DFT results

formula, symmetry, system, functional, result
VWCN, "P3m1, #156", +0.8% uniaxial strain parallel to [11-20], r²SCAN, "density of states within about 0.2 eV of the Fermi level 0.185 states/eV per atom; mean Fermi velocity 2.801 10⁵ m/s; energy relative to the unstrained cell 1.115 meV/atom; uniaxial stress, positive in tension 4.666 GPa"
Sr2Cr2OTe2F2, I4/mmm, at 12 GPa, r²SCAN, density of states within about 0.2 eV of the Fermi level 0.182 states/eV per atom; spin polarisation near the Fermi level 97.30 %; largest spin moment on one atom 3.289 μB